Compound; System; Theory; Remark; Result
H2(ads) → 2 H(ads) on Rh(111) with 11.9 preadsorbed F atoms per nm²; A = 1.01 nm²; rev-vdW-DF2; "this method missed its lab check on clean surfaces' barriers; the saddle has no imaginary mode on a rigid slab; the saddle is mainly another motion than the bond's breaking"; "activation energy (Ea) relative to the adsorbed reactant state 0.72 eV; ETS − E(separately adsorbed products) 0.08 eV; ETS − E(gas-phase reactant) 0.39 eV; change in transition-state energy from the clean surface, with both energies relative to the gas 0.84 eV"
elementary step MoO2Cl2* → MoO2Cl* + Cl* on O-covered Mo(110) with 10.7 preadsorbed O atoms per nm²; A = 1.12 nm²; optB88-vdW//rev-vdW-DF2; "the same calculation in rev-vdW-DF2 missed its lab check on clean surfaces' barriers; the layer rearranges into a higher form than its reference, and a lower one may exist; an adsorbed state may be short-lived; it may split as it lands; the layer has a lower arrangement that the search missed; the saddle has no imaginary mode on a rigid slab; DFT didn't follow the whole path"; activation energy (Ea) relative to the adsorbed reactant state 0.10 eV
Ir(CH2CHCH2)3(ads) → Ir(CH2CHCH2)2(CH2CHCH)(ads) + H(ads) on Ir(211) at a H precoverage of 5.5 nm⁻²; A = 1.82 nm²; r²SCAN+rVV10//rev-vdW-DF2; "the same calculation in rev-vdW-DF2 missed its lab check on clean surfaces' barriers; the barrier may be too high, as the path starts above the reactants' lowest state"; "activation energy (Ea) relative to the adsorbed reactant state 0.71 eV; change in transition-state energy from the clean surface, with both energies relative to the gas 2.41 eV"
the reaction Ru(acac)2(CO)2* → Ru(CH3C(O)CHC(CH2)O)(acac)(CO)2* + H* on Ru(10-15); acac: acetylacetonate; rev-vdW-DF2; "this method missed its lab check; the barrier may be far too high, as the path may not begin at the reactant's lowest pose"; activation energy (Ea) relative to the adsorbed reactant state 0.51 eV